Simulation summary

compound  symmetry  case  functional  result
Mg₂NiO₃  Immm, orthorhombic  under uniaxial strain of -0.5% in the [100] direction  PBEsol+U  highest spin magnetic moment among all atomic sites 1.748 μ_B; strain-induced change in total energy 0.221 meV per atom; axial stress under uniaxial loading (tensile positive) -1.576 GPa
FeNbP  F-43m, cubic  using the NbFeAs cell parameters  DD-RSH-CAM  highest spin magnetic moment among all atomic sites 0.001 μ_B